Crystal & Space group & Functional & Remark & Result \\
\hline
trigonal Zr9O2N4 & P-3c1, #165 & DFT (r2SCAN) & - & elongation of the equilibrium shape 1.11; flatness of the equilibrium shape 1; mean surface energy of the equilibrium shape 1.961 J/m²; formation energy of a 5 nm particle -1.613 eV per atom; sphericity of the equilibrium shape 0.96 \\
orthorhombic Ga3Cu2Sr & Cmcm, #63 & r²SCAN+rVV10 & - & elongation of the equilibrium shape 1.05; flatness of the equilibrium shape 1.03; share of the equilibrium shape on its main form of face 19 %; mean surface energy of the equilibrium shape 1.203 J/m²; formation energy of a 5 nm particle -0.213 eV per atom; sphericity of the equilibrium shape 0.97 \\
tetragonal PdSe & P42/m, #84 & r²SCAN+rVV10 & with most of the surface rearranged & elongation of the equilibrium shape 1.04; flatness of the equilibrium shape 1; share of the equilibrium shape on its main form of face 23 %; mean surface energy of the equilibrium shape 0.97 J/m²; formation energy of a 5 nm particle -0.231 eV per atom; sphericity of the equilibrium shape 0.98 \\
trigonal Re2CaO8 & P-3m1, #164 & DFT (r2SCAN) & - & elongation of the equilibrium shape 1; flatness of the equilibrium shape 2.92; share of the equilibrium shape on its main form of face 56 %; mean surface energy of the equilibrium shape 0.17 J/m²; formation energy of a 5 nm particle -2.131 eV per atom; share of the equilibrium shape on {0001} 56.5 % \\
tetragonal Ga2CuAsTe2 & I-4m2, #119 & r²SCAN+rVV10 & - & elongation of the equilibrium shape 1; flatness of the equilibrium shape 1.253; share of the equilibrium shape on its main form of face 59 %; mean surface energy of the equilibrium shape 0.60 J/m²; formation energy of a 5 nm particle -0.217 eV per atom; sphericity of the equilibrium shape 0.92 \\
rhombohedral InSb2Te4 & R-3m, #166 & r²SCAN+rVV10 & - & elongation of the equilibrium shape 1; flatness of the equilibrium shape 1.936; share of the equilibrium shape on its main form of face 38 %; mean surface energy of the equilibrium shape 0.28 J/m²; formation energy of a 5 nm particle -0.113 eV per atom; sphericity of the equilibrium shape 0.88 \\
tetragonal Ir5CoSc2B2 & P4/mbm, #127 & DFT (r2SCAN) & - & elongation of the equilibrium shape 1; flatness of the equilibrium shape 1.11; mean surface energy of the equilibrium shape 2.399 J/m²; formation energy of a 5 nm particle -0.500 eV per atom; sphericity of the equilibrium shape 0.95 \\
Co4Ni5 & I4/mmm & DFT (r2SCAN) & - & elongation of the equilibrium shape 1; flatness of the equilibrium shape 1; share of the equilibrium shape on its main form of face 58 %; mean surface energy of the equilibrium shape 2.36 J/m²; formation energy of a 5 nm particle 0.201 eV per atom; sphericity of the equilibrium shape 0.94 \\
orthorhombic CoZrGe & Pnma, #62 & DFT (r2SCAN) & - & elongation of the equilibrium shape 1.12; flatness of the equilibrium shape 1.07; share of the equilibrium shape on its main form of face 28 %; mean surface energy of the equilibrium shape 1.889 J/m²; formation energy of a 5 nm particle -0.449 eV per atom; sphericity of the equilibrium shape 0.95 \\
tetragonal InPd6Ta & P4/mmm, #123 & DFT (r2SCAN) & - & elongation of the equilibrium shape 1; flatness of the equilibrium shape 1.21; mean surface energy of the equilibrium shape 1.715 J/m²; formation energy of a 5 nm particle -0.325 eV per atom; sphericity of the equilibrium shape 0.94 \\
rhombohedral Bi10Te3 & R-3m, #166 & r²SCAN+D4 & - & elongation of the equilibrium shape 1; flatness of the equilibrium shape 2.17; share of the equilibrium shape on its main form of face 44 %; mean surface energy of the equilibrium shape 0.33 J/m²; formation energy of a 5 nm particle 0.003 eV per atom; sphericity of the equilibrium shape 0.82 \\
Sc3ZrO6 & P21/m & DFT (r2SCAN) & - & elongation of the equilibrium shape 1.19; flatness of the equilibrium shape 1.046; share of the equilibrium shape on its main form of face 33 %; mean surface energy of the equilibrium shape 1.41 J/m²; formation energy of a 5 nm particle -3.548 eV per atom; sphericity of the equilibrium shape 0.92 \\